Computed values

PET-OMat-S+D3(BJ) (machine-learned potential) predicts that In₃AlP₃Sb (Pmm2) (+3% biaxial strain in the (100) plane) has a strain energy per atom of 17.17 meV atom⁻¹ and an average of the two in-plane principal stresses (tension taken as positive) of 3.416 GPa.
vdW-DF3-opt2 predicts that BeHgS2 (P-4m2) (-0.75% uniaxial strain along [001]) has a strain energy per atom of 0.239 meV atom⁻¹ and a σ_uniaxial (tensile > 0) of -0.492 GPa.
r2SCAN+rVV10 predicts that tin bismuth sulfide (SnBi₄S₇) (P3̄m1) (-1.2% uniaxial strain along [11-20]) has a strain energy per atom of 0.867 meV atom⁻¹ and a σ_uniaxial (tensile > 0) of -0.895 GPa.
r2SCAN+D4+SOC gives Cd2Si2PSbAs2 (C2) (+2% uniaxial strain along [010], other dimensions held) a strain energy per atom of 3.078 meV atom⁻¹ and a σ_uniaxial (tensile > 0) of 2.005 GPa.
r2SCAN meta-GGA gives Ca₂Y₂AgAuTe₆ (Amm2) (+1% biaxial strain in the (001) plane) a strain energy per atom of 1.349 meV atom⁻¹ and an average of the two in-plane principal stresses (tension taken as positive) of 0.717 GPa.
GGA-PBEsol predicts that BaAl₂Se₂Te₂ (Cccm) (+1% uniaxial strain along [100]) has a strain energy per atom of 0.610 meV atom⁻¹ and a σ_uniaxial (tensile > 0) of 0.625 GPa.
rev-vdW-DF2 gives rubidium lithium bismuth antimonide (Rb₄Li₂BiSb) (Amm2) (+3% uniaxial strain along [001], other dimensions held) a strain energy per atom of 2.471 meV atom⁻¹ and a σ_uniaxial (tensile > 0) of 0.621 GPa.
r2SCAN meta-GGA predicts that CdZnSeTe (R3m) (+1.6% biaxial strain in the (10-10) plane, other dimensions held) has a strain energy per atom of 4.697 meV atom⁻¹ and an average of the two in-plane principal stresses (tension taken as positive) of 1.766 GPa.
GGA-PBEsol predicts that beta-Ga2O3 (C2/m) (+1% uniaxial strain along [010]) has a strain energy per atom of 0.848 meV atom⁻¹ and a σ_uniaxial (tensile > 0) of 2.557 GPa.
r2SCAN meta-GGA predicts that SiC (P4₂/mnm) (-1% uniaxial strain along [100]) has a strain energy per atom of 1.183 meV atom⁻¹ and a σ_uniaxial (tensile > 0) of -3.442 GPa.
r2SCAN meta-GGA gives K4HClBr2 (P2/m) (+2.25% biaxial strain in the (001) plane, other dimensions held) a strain energy per atom of 3.421 meV atom⁻¹ and an average of the two in-plane principal stresses (tension taken as positive) of 0.725 GPa.
r2SCAN meta-GGA predicts that InBN2 (P-4m2) (+0.75% biaxial strain in the (110) plane) has a strain energy per atom of 1.182 meV atom⁻¹ and an average of the two in-plane principal stresses (tension taken as positive) of 2.735 GPa.